Compound	Space group	System	Method	Remark	Common logarithm of the vacancy content per matrix atom that puts half of the Ar in Ar–vacancy complexes at 100 °C	Common logarithm of the vacancy content per matrix atom that puts half of the Ar in Ar–vacancy complexes at 400 °C	Common logarithm of the vacancy content per matrix atom that puts half of the Ar in Ar–vacancy complexes at 800 °C
IrAl	Pm-3m	Ar trapped at a vacancy of Al	RPBE on rescaled r2SCAN geometries	not checked against measurements; the real crystal is probably full of vacancies, unlike this ideal one; the small cell strains the interstitial, raising its energy	-94.1	-51.9	-32.4